Computed values

β-Si3N4(0001) with 6.0 OH and 6.0 NH per nm², carrying the product of O-H* + Ru(dmpd)2 → O-Ru(dmpd)* + Hdmpd, reaction Ru(dmpd)* + H2 → RuH* + Hdmpd, cell footprint 1.50 nm², gas pressure set to 10 Pa by transition-state theory on rev-vdW-DF2//r2SCAN+rVV10 (remark: not checked against measurements; a spin crossing wasn't calculated; the precursor's own reaction is doubtful; the product can fall back, so it assumes a further step that takes 1 s; the saddle may be that of another motion; the slab has a lower form) -> log10 of the net rate per site in s⁻¹ at 150 °C, ignoring competing reactions -11.0, log10 of the net rate per site in s⁻¹ at 250 °C, ignoring competing reactions -11.0, log10 of the net rate per site in s⁻¹ at 350 °C, ignoring competing reactions -11.0, log10 of the net rate per site in s⁻¹ at 450 °C, ignoring competing reactions -10.5
amorphous HfO2 with 6.7 OH per nm², reaction GaCl3 → GaCl2* + Cl* at a full inhibitor layer of aniline (bound by aniline + OH* → C6H6N* + H2O; 4.2 per nm²), less one molecule per cell,, 1.19 nm² cell, gas at 10 Pa by transition-state theory on HSE06-D3(BJ)//r2SCAN+rVV10 (remark: not checked against measurements; in the adsorbed product the ligand only bridges to the surface; one patch of a glass that a learned potential made; the product can fall back, so it assumes a further step that takes 1 s; with estimated vibrations) -> log10 of the net rate per site in s⁻¹ at 150 °C, ignoring competing reactions -4.6, log10 of the net rate per site in s⁻¹ at 250 °C, ignoring competing reactions -5.5, log10 of the net rate per site in s⁻¹ at 350 °C, ignoring competing reactions -6.8
Si(100)-(2×1), with one OH and one H on each dimer, and every OH on the same side of the row, reaction O-H* + HfCp(NMe2)3 → O-Hf(NMe2)3* + CpH (HfCp(NMe2)3 = (cyclopentadienyl)tris(dimethylamido)hafnium), 1.18 nm² cell, gas at 10 Pa by transition-state theory on HSE06-D3(BJ)//r2SCAN+rVV10 (remark: r2SCAN+rVV10 missed its lab check on sticking probabilities; a higher saddle may lie on the way; a lower path may exist; with estimated vibrations) -> log10 of the net rate per site in s⁻¹ at 150 °C, ignoring competing reactions -4.1, log10 of the net rate per site in s⁻¹ at 250 °C, ignoring competing reactions -3.9, log10 of the net rate per site in s⁻¹ at 350 °C, ignoring competing reactions -3.8, log10 of the net rate per site in s⁻¹ at 450 °C, ignoring competing reactions -3.6
TiN(100) (clean surface), reaction Mo(CO)6 → Mo(CO)5* + CO* at a full inhibitor layer of CF3COOH (bound by CF3COOH → C2O2F3* + ½ H2; 5.6 per nm²), less one molecule per cell,, cell footprint 1.78 nm², gas pressure set to 10 Pa by transition-state theory on r2SCAN+rVV10 (remark: not checked against measurements; from a constrained structure, not a true saddle; the product can fall back, so it assumes a further step that takes 1 s; with estimated vibrations) -> log10 of the net rate per site in s⁻¹ at 150 °C, ignoring competing reactions -16.9, log10 of the net rate per site in s⁻¹ at 250 °C, ignoring competing reactions -16.7, log10 of the net rate per site in s⁻¹ at 350 °C, ignoring competing reactions -16.5
wz-CoO(0001) with 5.7 bridging OH nm⁻², as a model of the native oxide on cobalt, reaction O-H* + Ru(tmm)(CO)3 → O-Ru(CO)3(tmm·H)* (Ru(tmm)(CO)3 = tricarbonyl(trimethylenemethane)ruthenium) at a full inhibitor layer of 3-hexyne (bound by hexyne + H* → C6H11*; 2.8 per nm²), less one molecule per cell,, cell footprint 1.40 nm², gas pressure set to 10 Pa by transition-state theory on r2SCAN+rVV10 (remark: not checked against measurements; the product can fall back, so it assumes a further step that takes 1 s; with estimated vibrations) -> log10 of the net rate per site in s⁻¹ at 150 °C, ignoring competing reactions -15.2, log10 of the net rate per site in s⁻¹ at 250 °C, ignoring competing reactions -14.9, log10 of the net rate per site in s⁻¹ at 350 °C, ignoring competing reactions -14.7
bare NiSi(010), in the setting Pnma, whose b is the shortest axis, reaction [C4H9S]* + MoO2Cl2 → Cl* + [C4H9S]MoO2Cl at a full inhibitor layer of butanethiol (bound by BuSH → C4H9S* + H*; 4.4 per nm²), less one molecule per cell,, 1.13 nm² cell, gas at 10 Pa by transition-state theory on rev-vdW-DF2//r2SCAN+rVV10 (remark: not checked against measurements; other bonds change too; the reference layer relaxed to a lower form; the slab has a lower form; with estimated vibrations) -> log10 of the net rate per site in s⁻¹ at 250 °C, ignoring competing reactions 2.3, log10 of the net rate per site in s⁻¹ at 400 °C, ignoring competing reactions 1.7, log10 of the net rate per site in s⁻¹ at 550 °C, ignoring competing reactions 1.3
bare ruthenium(0001), reaction C5H7N2* + H2 → IMe + H* at a full inhibitor layer of 1,3-dimethylimidazol-2-ylidene (bound by IMe → C5H7N2* + ½ H2; 3.8 per nm²), cell footprint 1.57 nm², gas pressure set to 10 Pa by transition-state theory on r2SCAN+rVV10 (remark: this method missed its lab check on layers' densities and losses; a barrierless path may exist; the loss may only thin the layer; the saddle may be that of another motion) -> log10 of the net rate per site in s⁻¹ at 150 °C, ignoring competing reactions -9.0, log10 of the net rate per site in s⁻¹ at 250 °C, ignoring competing reactions -5.5, log10 of the net rate per site in s⁻¹ at 350 °C, ignoring competing reactions -3.2, log10 of the net rate per site in s⁻¹ at 450 °C, ignoring competing reactions -1.5
SiOCH, modeled as methylated amorphous SiO$_{2}$ with 2.8 Si-CH$_{3}$ and 1.4 OH per nm², reaction Co(CO)3(NO) → Co(CO)2(NO)* + CO at a full inhibitor layer of (dimethylamino)trimethylsilane (bound by SiMe3(NMe2) + H* → SiC3H9* + C2H7N; 0.7 per nm²), cell footprint 1.45 nm², gas pressure set to 10 Pa by transition-state theory on ωB97M-V//r2SCAN+rVV10 (remark: not checked against measurements; from a constrained structure, not a true saddle; its electronic state is in doubt; one patch of a glass that a learned potential made; the slab may have a lower form; with estimated vibrations) -> log10 of the net rate per site in s⁻¹ at 150 °C, ignoring competing reactions -6.1, log10 of the net rate per site in s⁻¹ at 250 °C, ignoring competing reactions -4.9, log10 of the net rate per site in s⁻¹ at 350 °C, ignoring competing reactions -4.0